DFT results

Formula & Space group & System & Method & Remark & Result \\
\hline
AuInTe₂ & P2₁ & (100) face, 13.7 Å film & r2SCAN & - & VBM depth below vacuum 5.3 eV \\
YAgS₂ & Pnma & neutral V_Ag center, 32-atom cell & OFR2 & - & theoretical largest gap near E_F 2.430 eV; theoretical energy gap between occupied and unoccupied states 0.000 eV \\
TaTi3C4 & Pm-3m & B substituting for C (next to 2 Ta and 4 Ti), 1 in 16 & N12 & - & N(E) within ~0.4 eV of E_F 0.249 states/eV per atom \\
Ti₂TaMoS₈ & Imm2 & neutral V_S center (site 1 of 4), 24-atom cell, from the pure elements & rev-vdW-DF2 & doubtful: it includes the strain energy of another functional's geometry & formation energy 3.3 eV \\
CaY₄Rh₅ & P4/mmm & (101) face, 10.0 Å film & optB88-vdW & doubtful: it includes the strain energy of another functional's geometry & surface energy per unit area 1.9 J/m2 \\
double perovskite MgLa₂TiO₆ & - & Eu_La center, 1 in 8 & HSE06 & doubtful & theoretical largest gap near E_F 2.912 eV \\
TaNb2MoS8 & P-6m2 & neutral Nb interstitial, 48-atom cell & rVV10 & - & N(E) within ~0.4 eV of E_F 0.380 states/eV per atom; spin polarization near the Fermi level -2.36 %; total spin moment per cell 1.469 μ_B; largest atomic spin magnetic moment 0.206 μ_B \\
TlIn3Cu2Cl4Br4 & Amm2 & - & OFR2 & doubtful: it includes the strain energy of another functional's geometry & ΔH_f -0.8 eV/atom \\
CaRh₂GaGe & I4mm & (100) face, 8.3 Å film & PBEsol & - & workfunction 4.2 eV \\
Ba₄PtPdBr₂ & P2/m & neutral Pd_Br center (site 2 of 2), 32-atom cell, from the pure elements & HSE06 & doubtful: it includes the strain energy of another functional's geometry & formation energy 2.8 eV \\
wolframite-type GaTaO₄ & P2/c & - & PBEsol & - & shear modulus (VRH average) 89.14 GPa; E_Hill 234.6 GPa; Poisson's ratio (Voigt–Reuss–Hill average) 0.316 \\
MoReSn₂S₈ & P1 & - & r²SCAN+rVV10 & - & N(E) within ~0.4 eV of E_F 0.279 states/eV per atom \\
Pt₈Al & I4/mmm & - & PBEsol & without LO-TO splitting & highest Γ-point phonon frequency 244 1/cm \\
Y₄RhAl & F4̄3m & Ag_Rh center, 1 in 4 & HSE06 & - & N(E) within ~0.4 eV of E_F 0.677 states/eV per atom \\
BaSn₃ & - & (0001)-cut slab, about 8 Å thick, with Pb for the outermost Sn & r2SCAN & - & workfunction 3.6 eV \\
PdAg₃ & - & (100)-cut slab, about 12 Å thick ({0001} on the underlying hexagonal axes), with Li for the outermost Ag & PBEsol & - & average nearest-neighbor distance 2.686 angstrom; thickness between the outermost atoms 9.007 angstrom; nearest-neighbor distance between a substituted site and the rest of the film 2.640 angstrom \\